When tetrakis(ethylmethylamido)hafnium adsorbed on a full inhibitor layer of (dimethylamino)trimethylsilane (bound by SiMe3(NMe2) + H* → SiC3H9* + C2H7N; 2.8 per nm²), less one molecule per cell, on a-SiO2 with a surface OH coverage of 4.1 per nm² (1.45 nm² surface unit cell) is calculated with transition-state theory on HSE06-D3(BJ)//r2SCAN+rVV10 (remark: not checked against measurements; one patch of a glass that a learned potential made; the slab has a lower form; with estimated vibrations), the base-10 logarithm of the rate constant for desorption of the intact molecule in s⁻¹ at 150 °C is 10.8 and the base-10 logarithm of the rate constant for desorption of the intact molecule in s⁻¹ at 250 °C is 12.6.